Simulation summary

Q: What does HSE06+D3(BJ)//r2SCAN+rVV10 give for a single Cu adatom on uncoated AlN(101̄0) (not reacted with the substrate) (remark: the same calculation in r2SCAN+rVV10 missed its lab check)?
A: The binding energy against the free atom (positive if bound) is 2.18 eV.

Task: estimate the DFT-LDA result for tetragonal (P42/nmc) Hf₀.₅Zr₀.₅O₂ doped with 6.25 at.% Ce (cation basis) (ε_xx = ε_yy = +1% referred to the polar phase's (111) plane, this phase's own lowest-energy orientation, one SQS realization, Hf₁₅Zr₁₅Ce₂O₆₄) (remark: the same calculation in r2SCAN+rVV10 missed its lab check).
Answer: energy relative to the polar Pca21 film 25.3 meV per formula unit

Task: estimate the r2SCAN-D4/SMD//B3LYP-D4 result for the aqueous cleavage of the B-N bond of B(NH2)(OH)-NHB(NH2)2 (a cluster model of boron nitride) by HF2⁻ (3 further explicit waters, etchant at 1 mol/L, associative path) (remark: this method missed its lab check).
Answer: Gibbs energy of the fourth transition state relative to the separated reactants (B-N breaks, 25 °C) 25.8 kJ/mol and Gibbs energy of the product complex relative to the separated reactants (25 °C) -37.8 kJ/mol

Q: What does PBEsol + Landauer transport give for H at the Σ13 (510) symmetric tilt boundary with a [001] tilt axis in bcc molybdenum (interstitial solute, areal density 1.32 nm⁻²) (remark: the same calculation in r2SCAN missed its lab check on pure metals' clean boundaries; may not be converged)?
A: The specific resistance added to the clean boundary's is -0.029 fΩ m², the specific resistance is 0.531 fΩ m², the mean electron reflection probability is 40.3 % and the Landauer conductance per area is 0.7589 ×10¹⁵ S/m².

Task: estimate the rev-vdW-DF2 result for the Ta(CH₃O)(NH₃) adsorbate on an ε-TaN(101̄1) slab with N termination (remark: this method missed its lab check).
Answer: formation energy (against Ta(s), CH4(g), H2O(g), NH3(g) and H2(g)) -1.29 eV

Task: estimate the r2SCAN+rVV10 result for MoCl5 adsorbed on a full inhibitor layer of butanethiol (bound by BuSH → C4H9S* + H*; 5.1 per nm²), less one molecule per cell, on pristine C54-TiSi₂(001) (in-plane cell area 1.57 nm²) (remark: the slab has a lower form).
Answer: shortest distance from the molecule's Cl to the surface's Ti 2.47 Å, height of the precursor's Mo above the undisturbed layer's top heavy atom -2.4 Å and net Bader charge of the adsorbed molecule -1.27 e

Q: What does CCSD(T)//ωB97X-D3(BJ) give for dissociative ionization of gaseous CH₃CHFCH₃ by electron impact to give CH₃CHF + CH₃⁺ + 2 e⁻ (parent molecule: 2-fluoropropane)?
A: The thermochemical threshold energy at 0 K is 13.70 eV.

Q: What does ωB97M-V//ωB97X-D3(BJ) give for the gas-phase dissociation i-C3F7⁻ → CF3CF⁻ + CF3 (parent molecule: heptafluoroisopropyl radical) (remark: not checked against measurements)?
A: The dissociation energy at 0 K is 4.51 eV.

Task: estimate the vdW-DF2 result for HfCp2Me2 adsorbed on bare RuO2(110) (intact molecule, surface coverage 0.85 nm^-2) (remark: the same calculation in r2SCAN+rVV10 missed its lab check; at best metastable, as a reacted form is lower in r2SCAN+rVV10).
Answer: adsorption energy (negative if bound) -1.60 eV

Task: estimate the transition-state theory on optB88-vdW//r2SCAN+rVV10 result for the reaction O-H* + MoO2Cl2 → O-MoO2Cl* + HCl at a full inhibitor layer of (dimethylamino)trimethylsilane (bound by SiMe3(NMe2) + H* → SiC3H9* + C2H7N; 2.0 per nm²), less one molecule per cell, on β-Si₃N₄(0001) with surface group densities of 6.0 nm⁻² (OH) and 6.0 nm⁻² (NH) (supercell area 1.50 nm², p_gas = 10 Pa) (remark: not checked against measurements; the slab has a lower form; with estimated vibrations).
Answer: log10 of the net rate per site in s⁻¹, ignoring competing reactions (250 °C) 1.1, log10 of the net rate per site in s⁻¹, ignoring competing reactions (400 °C) 0.9 and log10 of the net rate per site in s⁻¹, ignoring competing reactions (550 °C) 0.8

Task: estimate the r2SCAN meta-GGA result for the polar o-phase of HfO₂ (Pca2₁) ((111) film at -2% in-plane biaxial strain, single-domain switching, cross-plane oxygen motion through Pbcm) (remark: the same calculation in r2SCAN+rVV10 missed its lab check; real films switch at far lower fields).
Answer: intrinsic coercive field from the path's steepest slope (forward) 17.5 MV/cm and intrinsic coercive field from the path's steepest slope (backward) 17.5 MV/cm

Task: estimate the r2SCAN meta-GGA result for (Sc, P) co-doped monoclinic Hf₀.₅Zr₀.₅O₂ (P21/c) with 3.12% Sc and 3.12% P on the cation sites (fully relaxed, single Hf₁₅Zr₁₅ScPO₆₄ SQS) (remark: not checked against measurements).
Answer: shortest edge of the pseudocubic cell 5.150 Å, middle edge of the pseudocubic cell 5.166 Å and longest edge of the pseudocubic cell 5.337 Å

Q: What does HSE06 hybrid DFT give for a silicon–germanium divacancy in zinc-blende SiGe (an ordered alloy, charge -1, spin 1/2, about C1 symmetry, nucleus: Ge with 3 Si at 2.39 to 2.41 Å, with the most spin) (remark: the ground state is unsure; sensitive to the k-mesh; rough, as it's sensitive to the k-mesh; the isotropic part lacks core polarization)?
A: The principal ⁷³Ge hyperfine value (smallest in size) is -119 MHz, the principal ⁷³Ge hyperfine value (middle in size) is -119 MHz and the principal ⁷³Ge hyperfine value (largest in size) is -171 MHz.

Task: estimate the r2SCAN+rVV10 on r2SCAN geometries result for Rh interstitial in a-SiO₂ (energetically preferred site of each cell, arithmetic mean over cells) (remark: not checked against measurements; a learned potential made the glass).
Answer: transition level above valence band (+2/+1) 0.69 eV, transition level above valence band (+1/0) 3.36 eV and transition level above valence band (0/-1) 4.47 eV

Q: What does HSE06-D3//r2SCAN+rVV10 give for SiMe3(NMe2) adsorbed on fluorinated β-Ga2O3(010), with 2.9 terminal F and 8.7 bridging F per nm² (coverage 0.73 per nm², intact) (remark: not checked against measurements; the surface is metastable, as it has a lower form)?
A: The adsorption energy (negative if bound) is -1.73 eV.

Task: estimate the r2SCAN+rVV10 result for AlN, layered hexagonal, buckling suppressed by constraint, cation-site dopants Mg (16.7%) and Ta (8.33%) (epitaxially strained to the (0001) plane of the wurtzite phase at +2% biaxial strain, single Al₃₆Mg₈Ta₄N₄₈ SQS).
Answer: effective coordination number of N 4.1 and mean bond length of N 1.913 Å